Computed values

- silicon, Fe_{Si} center, charge -1, spin 5/2, about Td symmetry, nucleus: Si with 4 Si at 2.35 to 2.36 Å, 7.7 Å from the atom with the most spin, mean of 12 alike: hybrid DFT (HSE06) (remark: the isotropic part lacks core polarization) ²⁹Si a_iso -0.97 MHz, ²⁹Si dipolar hyperfine coupling T (A∥ = a_iso + 2T) -0.20 MHz
- a-TiO2 (4.1 OH/nm²), TiCl4 adsorbed on a full inhibitor layer of acetic acid (bound by AcOH + OH* → C2H3O2* + H2O; 4.1 per nm²), less one molecule per cell,, 1.46 nm² surface unit cell, gas-phase pressure of 10 Pa: transition-state theory on optB88-vdW//r2SCAN+rVV10 (remark: not checked against measurements; one patch of a glass that a learned potential made; with estimated vibrations) base-10 logarithm of the equilibrium fractional coverage of the intact adsorbate at 250 °C, without reactions -5.4
- pre-reaction complex of the gas-phase protolysis TiCl4 + HCOOH → Ti(HCOO)Cl3 + HCl, singlet spin state: ωB97X-D3(BJ) titanium–chlorine distance for the bond that the reaction cleaves 2.25 angstrom, bond order (Mayer) of the Ti–Cl bond broken on going from reactants to products 0.94, hydrogen–oxygen distance for the bond that the reaction cleaves 0.99 angstrom, bond order (Mayer) of the H–O bond broken on going from reactants to products 0.89, Ti–O distance (bond formed in the reaction) 2.22 angstrom, titanium-oxygen bond order from Mayer analysis for the bond that the reaction forms 0.28
- iPrOH adsorbed on bare Rh(111), 1.01 intact molecules per nm²: r2SCAN+rVV10 closest bonding distance of adsorbate O to surface Rh 2.22 angstrom, maximum change in C–O bond length upon adsorption 0.029 angstrom, maximum change in C–H bond length upon adsorption 0.010 angstrom, maximum change in O–H bond length upon adsorption 0.010 angstrom
- hexagonal lanthanum oxide (space group P-3m1, #164), Sb_{La} center, charge -2, on the O site with 4 La at 2.37 to 2.45 Å, atom: O with 1 Sb at 2.17 Å, 5 La at 2.54 to 3.00 Å and 1 O at 2.78 Å, 2.2 Å from the defect: PBEsol ΔSCF on r2SCAN geometries (remark: such values missed their lab check) O 1s binding energy shift with respect to the corresponding site in the pristine bulk 0.64 eV, O 1s BE shift referenced to the mean over O sites in the pristine host 0.38 eV
- SiH2CH3* → CH3* + SiH2* on the Si-terminated HfSi(210) surface (b < c < a): harmonic transition-state theory on r2SCAN+rVV10//rev-vdW-DF2 (remark: the same calculation in rev-vdW-DF2 missed its lab check on barriers; the barrier may be far too high, as the path may not begin at the reactant's lowest pose) base-10 logarithm of the forward reaction rate constant in s⁻¹ at 200 °C -0.6, base-10 logarithm of the forward reaction rate constant in s⁻¹ at 300 °C 1.7, base-10 logarithm of the forward reaction rate constant in s⁻¹ at 400 °C 3.4, log10 of the reverse rate constant in s⁻¹ at 300 °C, per site at unit coverages 8.1
- surface step NH3* + Cl* → NH2* + HCl* on an Mo(110) slab carrying 5.3 preadsorbed Cl atoms per nm², surface cell area 1.12 nm²: optB88-vdW//rev-vdW-DF2 (remark: not checked against measurements; the layer rearranges into a higher form than its reference, and a lower one may exist; an adsorbed state may be short-lived) reaction energy with each species adsorbed separately 1.34 eV
- amorphous InGaZnO4, O atom (bonded to 1 In, 1 Ga and 1 Zn; 3.98 Å from the defect) at interstitial H (charge +1; as a hydroxyl; nearest metals Ga at 2.5 Å, Zn at 2.5 Å, Zn at 2.5 Å, Zn at 2.6 Å and Ga at 3.0 Å): DFT (r2SCAN) (remark: such values missed their lab check; a learned potential made the glass) ¹⁷O quadrupolar coupling constant C_Q 3.89 MHz, EFG asymmetry parameter η 0.47